First-principles data

Calculations on Ba₂NaNi₃O₆ (space group Fmmm) with HSE06 hybrid DFT yield a calculated gap between the highest occupied and lowest unoccupied levels of 1.748 eV and a largest local spin magnetic moment μ_spin of 0.829 Bohr magnetons.
Calculations on the (10-10) surface of MgO (space group P63mc) (11.3 Å film) with BLYP yield an ionisation energy of 4.67 eV. Measurements on MgO (Fm-3m) find an ionisation energy of 9.1 eV (UPS).
Calculations on the (110) facet of Hf₅Ru₄V (space group P4/mmm) (9.1 Å thick film) with HSE06 hybrid DFT (remark: doubtful: it includes the strain energy of another functional's geometry) yield a surface energy of 2.16 J/m^2.
Calculations on a Cd substitutional on Sn (Cd_Sn) (site 5 of 5) in NbNi₅Sn₅Zr₄ (space group R3m) (sublattice concentration 1/15) with r2SCAN meta-GGA yield a lattice parameter along the a axis of 4.300 angstrom, a unit cell dimension c of 52.73 angstrom, an avg. dopant–NN distance (4 neighbors) of 2.706 angstrom and a ΔV_atom/V_atom of 0.004 %.
Calculations on the (100) facet of K₂PdS₂ (space group Pbam) (13.6 Å thick film) with HISS yield an ionisation energy of 4.65 eV.
With TM, we obtain for Fe₂GeSi (space group P4/mmm) (remark: doubtful: the average over energy may be far from the value at the Fermi level itself, and can even change the other way) a density of states within about 0.4 eV of the Fermi energy of 0.420 states/eV per atom.
With HSE06 hybrid DFT, we obtain for the (001) facet of Bi₂SSe₂ (space group Pnma) (11.5 Å thick film) a surface energy of 0.19 J/m^2.
With r2SCAN meta-GGA, we obtain for W substituting for Ta in TaMnGe (space group P-62m) (1 in 9) a density of states within about 0.4 eV of the Fermi energy of 0.721 states/eV per atom, a spin polarization near the Fermi level of -19.24 %, a total spin magnetic moment of the cell of 25.29 Bohr magnetons and a largest local spin magnetic moment μ_spin of 3.107 Bohr magnetons.
With SevenNet-l3i5 (machine-learned potential), we obtain for the (0001) facet of Mo₃RbSe₃ (space group P6₃/m) (6.7 Å thick film) a surface energy of 0.69 J/m^2.
With HSE06 hybrid DFT, we obtain for the (11-20) surface of CsICl6 (space group R-3m) (20.0 Å film) a conduction band minimum below the vacuum level of 4.61 eV.
With vdW-DF-cx, we obtain for delta-Bi₂Pt (remark: doubtful: it includes the strain energy of another functional's geometry) a formation enthalpy of -0.13 eV/atom.
With DFT (PBEsol), we obtain for a Ge substitutional on In (Ge_In) in In₂O₅Sn (space group Cmcm) (sublattice concentration 1/8) a substitution energy of 0.78 eV.